DFT results

Within a collision-limit estimate on CCSD(T)//PBE0-D3(BJ), the gas-phase reaction LiCp → Li + Cp (remark: not checked against measurements) is found to have a log10(k∞,max/s⁻¹) at 200 °C of -21.7, a log10(k∞,max/s⁻¹) at 300 °C of -14.8 and a log10(k∞,max/s⁻¹) at 400 °C of -10.0. hexagonal Zr3Cu4Si2 (zirconium copper silicide) (#189) (relaxed using the r2SCAN functional) was studied in LAK + Boltzmann transport with a constant mean free path (remark: not checked against measurements), where its transverse orbital magnetoresistance ratio averaged over three axes for field times mean free path of 100 T nm equals 2.6 %, its transverse orbital magnetoresistance ratio averaged over three axes for field times mean free path of 1000 T nm equals 76 %, its longitudinal orbital MR (three-axis average, field × mean free path = 100 T nm) equals 0.93 % and its longitudinal orbital MR (three-axis average, field × mean free path = 1000 T nm) equals 15 %.